crystal  space group  system  theory  remark  result
amorphous In-Ga-Zn oxide (In:Ga:Zn = 4:1:1)  -  In atom (neighbours O at 2.11, 2.11, 2.12, 2.14 and 2.22 Å; nearest metal In at 3.25 Å; 2.69 Å from the defect) at interstitial H (charge 0; as H on metal; nearest metals Zn at 1.7 Å, In at 2.5 Å, In at 2.7 Å, Zn at 2.9 Å and In at 3.1 Å)  HSE06 on r2SCAN geometries  a learned potential made the glass; the structure isn't a minimum in HSE06; this method's Ga and In couplings were 30 to 70% too small in two measured radicals; the isotropic part lacks core polarization; this form is never the stable one in HSE06  isotropic ¹¹⁵In hyperfine coupling -74.7 MHz; principal ¹¹⁵In hyperfine value (smallest in size) -72.6 MHz; principal ¹¹⁵In hyperfine value (middle in size) -74.1 MHz; principal ¹¹⁵In hyperfine value (largest in size) -77.5 MHz
monoclinic HfO2  P2_1/c  interstitial ruthenium atom, charge -1, spin 1/2, about C1 symmetry, nucleus: Hf with 7 O at 2.04 to 2.24 Å, 4.48 Å from the atom with the most spin  r2SCAN on HSE06 geometries  this charge is never the stable one  net spin on the atom (in its Voronoi cell) 0.015 electrons
gaseous tris(acetylacetonato)iridium (Ir(acac)3)  -  Ir atom (bonded to 6 O), free molecule  r2SCAN ΔSCF on r2SCAN+rVV10 geometries  its lab check passed, but lacked some of these elements; its calibration, in a metal, may not carry over; less sure for a transition metal in a compound  core-level Ir 4f7/2 binding energy (from the vacuum level, calibrated to one measured line) 67.27 eV
CHF3 precursor or reactant on a dried a-SiO2 film surface with strained, exposed Si and 1.4 free OH/nm²  -  adsorbed as the whole molecule, 0.69 per square nanometre  rev-vdW-DF2//r2SCAN+rVV10  the same calculation in r2SCAN+rVV10 missed its lab check; one small patch, and a learned potential made the glass; the surface is metastable, as it has a lower form  adsorption energy (negative if bound) -0.37 eV